DFT results

Crystal & Functional & Remark & Forward barrier from the local minimum just before the transition state [eV] & Reverse barrier from the local minimum just after the transition state [eV] \\
\hline
CH$_{3}$CHCHC* dissociation to CH$_{3}$CCHC* + H* at the (10$\bar{1}$1) surface of ruthenium & non-spin-polarized r2SCAN+rVV10//rev-vdW-DF2 in VASP & the same calculation in rev-vdW-DF2 missed its lab check; these minima needn't be the lowest & 0.293 & 0.640 \\